compound & symmetry & system & method & remark & result \\
\hline
Sn$_2$MnMo$_3$C$_2$ & P3m1, trigonal & - & PBEsol & - & formation energy -0.06 eV per atom \\
Ga$_2$Mn$_2$Se$_5$ & - & ultrathin sheet & HSE06 & not the ground state & ionization energy 4.52 eV \\
Zr4SeS & C2/m & - & HSE06 & - & calculated band gap 0.00 eV \\
BaSrNi2Sn2 & Cm & 1 + 1 superlattice & r2SCAN & - & calculated band gap 0.00 eV \\
AuCu2 & Cmcm & - & HSE06 & - & density of states within about 0.4 eV of the Fermi level 0.230 states/eV per atom \\
Ir$_2$LiSi & Fm$\bar{3}$m, cubic & - & LDA & - & Poisson's ratio (Hill average) 0.272; longitudinal speed of sound in a polycrystal 5.552 km/s; transverse speed of sound in a polycrystal 3.106 km/s; elastic Debye temperature 451.8 K \\
Fe2CoGa & F-43m & - & PBEsol & doubtful: two programs disagree under PBEsol & reflectance at 589 nm 59.10 %; refractive index at 589 nm 3.044; extinction coefficient at 589 nm 3.662 \\
MgSiAsP & P$\bar{4}$, tetragonal & (2,2) superlattice & HSE06 & - & formation energy -0.45 eV per atom \\